Crystal, Symmetry, Case, Functional, Remark, Result
amorphous HfO2 with 6.7 OH per nm², -, "surface Hf atom (bonded to 6 O, and to Cl of the adsorbate; 3.0 Å below the adsorbate-free surface's top heavy atom) beside intact adsorbed AlMeCl2, coverage 0.84 per nm²", HSE06 ΔSCF on r2SCAN+rVV10 geometries, "its lab check passed, but had no case like this; one small patch, and a learned potential made the glass; partly dissociated, with a bond stretched by over 18%; its calibration, in a metal, may not carry over; less sure for a transition metal in a compound", "core-level Hf 4f7/2 binding energy (from the vacuum level of the adsorbate-free surface, calibrated to one measured line) 21.02 eV"
Ca single atom on defective free-standing 1H-MoTe2 monolayer with one missing Mo atom, -, "adsorption site, 62-atom periodic sheet", HSE06+rVV10 on r2SCAN+rVV10 geometries, -, highest filled level relative to the vacuum (on the atom's side) -4.22 eV; lowest empty level relative to the vacuum (on the atom's side) -3.59 eV
beta-Ga2O3, C2/m, "F on O's site next to a vacancy of Ga, on the Ga site with 4 O neighbours at a mean 1.84 Å and the O site with 3 Ga neighbours at a mean 1.91 Å, net spin 3 μB at charge +1 and 2 μB at charge 0, in a metastable form at charge 0", HISS, the spin is unsure; this method missed its lab check, transition level above valence band (+1/0) 1.74 eV; transition level below conduction band (+1/0) 3.65 eV
TaN, P-62m, ε-phase structure, DFT-r2SCAN, -, Bader charge of Ta (on the site beside 6 N) 1.89 e; Bader charge of N (on the site beside 5 Ta) -1.69 e; Bader charge of Ta (on the site beside 3 N) 1.28 e